Calculated properties

Formula  System  Functional  Remark  Result
gas-phase reaction Si(CH3)3(NHSi(CH3)3) + cyclo[OSiH2OSiH2OSiH2] → Si(CH3)3(NHSiH2OSiH2OSiH2OSi(CH3)3)  second reactant: a molecular model of a siloxane ring of three Si; surface modeled: silica  transition-state theory with Eckart tunneling on ωB97M-V//ωB97X-D3(BJ)  not checked against measurements  log10 rate constant (cm3 molecule-1 s-1, 100 °C, high-P limit) -32.2; log10 rate constant (cm3 molecule-1 s-1, 200 °C, high-P limit) -29.0; log10 rate constant (cm3 molecule-1 s-1, 300 °C, high-P limit) -26.9; log10 rate constant (cm3 molecule-1 s-1, 400 °C, high-P limit) -25.4
formation of MoH(SiH3O)Cl3 from MoOCl3 and SiH4 via gas-phase addition  -  transition-state theory with Eckart tunneling on r2SCAN-D4//ωB97X-D3(BJ)  not checked against measurements; may be far slower at low pressure  log10 rate constant (cm3 molecule-1 s-1, 100 °C, high-P limit) -23.0; log10 rate constant (cm3 molecule-1 s-1, 200 °C, high-P limit) -21.0; log10 rate constant (cm3 molecule-1 s-1, 300 °C, high-P limit) -19.7; log10 rate constant (cm3 molecule-1 s-1, 400 °C, high-P limit) -18.8
the gas-phase reaction CoCp(CO) + HOSiH2OSiH2OH → CoH(OSiH2OSiH2OH)Cp(CO)  second reactant: a molecular model of a pair of neighbouring silanols; surface modeled: silica  transition-state theory with Eckart tunneling on PBE0-D3(BJ)//ωB97X-D3(BJ)  not checked against measurements; a proton relay through the neighboring OH wasn't searched, and can be far lower; needs a change of spin, so may be far slower  decadic logarithm of the infinite-pressure rate coefficient in cm³ s⁻¹ molecule⁻¹ for the singlet route at 100 °C -29.2; decadic logarithm of the infinite-pressure rate coefficient in cm³ s⁻¹ molecule⁻¹ for the singlet route at 200 °C -26.7; decadic logarithm of the infinite-pressure rate coefficient in cm³ s⁻¹ molecule⁻¹ for the singlet route at 300 °C -25.1; decadic logarithm of the infinite-pressure rate coefficient in cm³ s⁻¹ molecule⁻¹ for the singlet route at 400 °C -23.9
homogeneous gas-phase silylation step Nb(CH3)3Cl2 + Si2H6 → Nb(SiH3)(CH3)3Cl + SiH3Cl  -  transition-state theory with Eckart tunneling on PBE0-D3(BJ)//ωB97X-D3(BJ)  not checked against measurements  log10 rate constant (cm3 molecule-1 s-1, 100 °C, high-P limit) -38.0; log10 rate constant (cm3 molecule-1 s-1, 200 °C, high-P limit) -33.3; log10 rate constant (cm3 molecule-1 s-1, 300 °C, high-P limit) -30.1; log10 rate constant (cm3 molecule-1 s-1, 400 °C, high-P limit) -27.9